cubic MgZn3Te4 in P-43m, no. 215 | r²SCAN+rVV10 | shear modulus: 21 GPa | Young's modulus: 54 GPa